First-principles data

Crystal, Space group, Case, Theory, Remark, Result
Y6Au4AlGa, Cmmm, -, PET-OMat-S (machine-learned potential), -, mean atomic volume 23.3 Å³/atom
VCr3MgS8, No. 160, -, HSE12, -, largest local spin magnetic moment μ_spin 3.057 μB
MoNb4Si3C8, No. 156, (0001) in-plane biaxial strain of +0.8%, GGA-PBEsol, "doubtful: the average over energy may be far from the value at the Fermi level itself, and can even change the other way", "near-Fermi-level density of states (DOS, window half-width ≈ 0.4 eV) 0.459 states/eV per atom"
Al2In4Sb3As3, No. 115, (001) in-plane biaxial strain of -1.2%, GGA-PBEsol, -, mean atomic volume 29.2 Å³/atom
BAl3N2As2, No. 35, -, r²SCAN, -, mean atomic volume 13.7 Å³/atom
Sn4Cu2VZr, No. 99, same cell size and shape as ZrVCu2Ge4, HSE06, -, computed band gap 0.00 eV
NiPd4, No. 139, -, HISS, -, computed band gap 0.00 eV
Ti5In3, Cmmm, on the lattice of Ti5Mg3, GGA-PBEsol, -, Debye temperature from elastic constants 357.5 K
Ga3Ru7, No. 12, -, r²SCAN, -, mean atomic volume 13.7 Å³/atom
BiTeSe3, No. 11, 1 GPa, GGA-PBEsol, -, mean atomic volume 29.3 Å³/atom
Ni9Co2Mn, No. 139, "I4/mmm-ordered, unlike-pair fraction 67%", MEAM (force field), -, polycrystalline shear modulus in the Voigt-Reuss-Hill approximation 86.07 GPa; Hill Young's modulus EH 224.3 GPa; Γ-point frequency of the computational cell's topmost phonon branch 321.0 1/cm; energy relative to the ordered P4/mmm structure 0.968 meV atom⁻¹; polycrystalline Poisson's ratio ν (Hill average) 0.303; longitudinal sound speed in the polycrystalline material 5.896 km/s
Pd2NpSi2, No. 139, -, GGA-PBEsol, -, mean atomic volume 16.4 Å³/atom